Within MACE-MPA-0 (machine-learned potential), a (100)-oriented monoclinic GeSiN₂O surface [P2₁] (film thickness 14.4 Å) is found to have a surface formation energy of 1.59 J m-2.

CrAu4 [I4/m] was studied in PW91, where its magnetic moment per atom equals 0.76 μB per atom.

A neutral Zn-on-Sn antisite (site 2 of 3) in Sn3ZnO4 [P-1] (32-atom cell) was studied in HSE06 hybrid DFT, where its theoretical largest energy gap near the Fermi level equals 1.620 eV and its theoretical ε(lowest unoccupied) − ε(highest occupied) equals 1.620 eV.

Within PBE+D3(BJ), FeNbTe3 [P21/m] is found to have a density of states within about 0.2 eV of the Fermi energy of 0.484 states/eV per atom, an electron spin polarization in an energy window around EF of 7.48 % and a largest atomic spin magnetic moment of 2.042 μ_B.

The (100) surface of alpha-CdSO4 [Pmn21] (16.4 Å film) was studied in DFT (PBE), where its E_vac − E_VBM equals 7.59 eV.

The neutral V_{Br} defect in tetragonal BiOBr (supercell of 24 atoms) was studied in rSCAN (remark: doubtful: the moment doesn't fit the electron count, so bands are partly filled on this k-mesh), where its net spin magnetisation per cell equals 0.773 μ_B and its largest atomic spin magnetic moment equals 0.066 μ_B.

Within DFT (PBEsol), the neutral V_{Al} defect in Zr₂AlC MAX phase [P6₃/mmc] (32-atom cell, μi = μi(pure element)) is found to have a formation enthalpy of 2.58 eV.

Within HSEsol, the Se_{N} defect in 3C-AlN (1 in every 16 substituted) is found to have a theoretical ε(lowest unoccupied) − ε(highest occupied) of 0.000 eV.

Within PET-OMat-S (machine-learned potential), the (001) surface of SrCaSi [Pnma] (18.0 Å film) is found to have a surface formation energy of 0.55 J m-2.

rhombohedral Zr₂IrAuSn₂ [R3m] was studied in MACE-MPA-0 (machine-learned potential), where its c44 equals 44.01 GPa, its Poisson's ratio (Hill) equals 0.313, its longitudinal acoustic velocity (polycrystalline average) equals 4.207 km s⁻¹, its transverse elastic wave velocity in the polycrystal equals 2.194 km s⁻¹ and its θD from the mean sound velocity equals 259.1 K.

Within PBE+D3(BJ), the neutral V_{Nb} defect (site 2 of 2) in orthorhombic Nb₂MoReS₈ [Pmm2] (24-atom cell, μi = μi(pure element)) is found to have a formation enthalpy of 7.45 eV.

Within DFT (PBEsol), the (001) surface of Ag [Fm-3m] (8.2 Å film) is found to have an avg. NN distance rNN of 2.843 Å, a film thickness (nucleus to nucleus) of 6.025 Å and a minimum nearest-neighbour distance of 2.843 Å.

Within DFT-LDA, a neutral Ge vacancy (site 4 of 4) in SnSi3Ge4 [R3m] (32-atom cell) is found to have a density of states within about 0.4 eV of the Fermi energy of 0.186 states/eV per atom.

Within DFT (PBE), vanadium at the hafnium position in a sheet of HfSTe (doped with 25% vanadium, biaxially strained in-plane by +2%) (remark: doubtful) is found to have a work function of 5.21 eV.

a (001)-oriented B20 FeSi surface (film thickness 8.8 Å) was studied in SCAN, where its work function equals 4.49 eV.

The neutral V_{B} defect in rhombohedral TaWB₂ [R3̄m] (28-atom cell, μi = μi(pure element)) was studied in PET-MAD-S 1.6 (machine-learned potential), where its formation enthalpy equals 0.53 eV.

Within r2SCAN meta-GGA, a (110)-oriented slab of HfVO₄ (~7 Å thick ({100} of the parent tetragonal lattice), outermost O replaced by S) is found to have a magnetic moment per atom of 0.17 μB per atom.

rhombohedral ZrBe₅ [R32] was studied in DFT (PBEsol) (remark: doubtful: it includes the strain energy of another functional's geometry), where its enthalpy of mixing ΔH_mix with respect to pure P63/mmc beryllium and P63/mmc zirconium equals 347.8 meV/atom.

Within DFT (PBEsol), a (001)-oriented rocksalt HfC surface (film thickness 7.0 Å) is found to have a density of states within about 0.2 eV of the Fermi energy of 0.171 states/eV per atom.

Within r2SCAN meta-GGA, P substituting for C in α-Ta2C [P-3m1] (1 in 9) is found to have a length of lattice vector a of 3.147 Å, a unit-cell parameter c of 4.970 Å, an average distance from the dopant site to its 6 nearest neighbors of 2.332 Å and a per-atom volume change ΔV/V0 of 2.700 %.

Al3InSb4 [P-43m] was studied in DFT (PBE), where its length of lattice vector a equals 6.327 Å.

Within DFT (PBE), a (101̄0)-oriented hexagonal BaTaS₃ surface [P6₃/mmc] (film thickness 17.6 Å) is found to have a theoretical band gap Eg of 0.00 eV.

a (100)-oriented orthorhombic GeSi₅ surface [Imm2] (H-capped slab of thickness 7.8 Å) was studied in HSE06 hybrid DFT, where its theoretical band gap Eg equals 1.92 eV.

Within DFT (PBEsol), rhombohedral InAlO₃ [R3m] (remark: doubtful) is found to have a directionally averaged hole effective mass (harmonic mean) of 1.465 m_0.